{"compound": "MoBr4 adsorbed on Si-terminated tetragonal MoSi2(112) precovered with 6.5 Br per nm²", "system": "1.24 nm² cell", "method": "rev-vdW-DF2", "remark": "the surface itself rearranges; the layer has a lower arrangement that the search missed", "Mo-Br bond length of the adsorbed species [Å]": 2.38}